Calculated properties

HfTi5N5 (C2/m), (010) surface by DFT (r2SCAN) => surface energy 1.63 J/m2
Sc3GeSi4 (Amm2, No. 38) by DFT (r2SCAN) => volume 17.1 Å³/atom
YFe2Ga2B (P4/mmm, No. 123), elements: metals by DFT (r2SCAN) => energy of the cheapest swap of two unlike atoms 2.15 eV
Y8AgIn7O24 (P-1, No. 2) by r²SCANh => calculated band gap 1.60 eV
Ba2B2O5 (Pbcn, No. 60) by DFT (r2SCAN) => formation energy -2.95 eV/atom
BaO2 (Pa-3, No. 205), (110) slab by r²SCAN+rVV10 => ionization potential 2.69 eV
ordered MgSe0.5S0.5 (P-6m2, No. 187) by evGW0 from r²SCAN => least direct gap by evGW0 4.64 eV
Zr5Cd4SnB8 (P3m1, No. 156) by DFT (r2SCAN) => formation energy -0.71 eV/atom